Calculated properties

Formula	Symmetry	Case	Theory	Remark	E_form [eV]
RbCuC2	No. 131	neutral copper monovacancy (VCu), 32-atom cell, chemical potentials of the pure elements	MACE-MPA-0 (machine-learned potential)	-	2.11
CaCu5-type SrPt5	-	neutral platinum monovacancy (VPt) (8-fold site), 36-atom cell, Sr-rich growth conditions	DFT (PBEsol)	-	1.50
Au5Ag6Cu	No. 71	neutral silver monovacancy (VAg) (next to 4 Ag, 6 Au and 2 Cu), 36-atom cell, chemical potentials of the pure elements	DFT (PBEsol)	-	0.87
ordered PtS0.75Te1.25	No. 156	neutral sulfur monovacancy (VS) (site 1 of 3), 36-atom cell, chemical potentials of the pure elements	r²SCAN+D3(BJ)	-	1.74
Ag3O	No. 162	neutral silver monovacancy (VAg), 24-atom cell, O-rich growth conditions	MS0	doubtful: it includes the strain energy of another functional's geometry	0.97
Sr2PtNiO6	No. 148	neutral platinum antisite on the nickel site (PtNi), 40-atom cell, chemical potentials of the pure elements	r2SCAN meta-GGA	-	0.75
UNI	-	neutral uranium monovacancy (VU) in a sheet, 24-atom cell, chemical potentials of the pure elements	r2SCAN meta-GGA	-	4.96
BaPdRhGe2	No. 119	neutral germanium antisite on the rhodium site (GeRh), 25-atom cell, chemical potentials of the pure elements	r2SCAN meta-GGA	-	1.68
MgY4Ag5	No. 123	neutral silver self-interstitial (Ag_i), 40-atom cell, chemical potentials of the pure elements	DFT (PBEsol)	doubtful	1.67
ordered Ta0.5Nb0.5As0.5P0.5	No. 9	neutral niobium monovacancy (VNb) (site 1 of 2), 32-atom cell, chemical potentials of the pure elements	HSE06 hybrid DFT	-	4.64
BaSrCa2Pt	No. 123	neutral calcium antisite on the barium site (CaBa), 30-atom cell, chemical potentials of the pure elements	DFT (PBEsol)	-	-0.05
ordered Hf0.5Zr0.5S0.5Se1.5	No. 10	neutral selenium monovacancy (VSe) (site 3 of 3), 24-atom cell, chemical potentials of the pure elements	DFT-LDA	doubtful: it includes the strain energy of another functional's geometry	3.82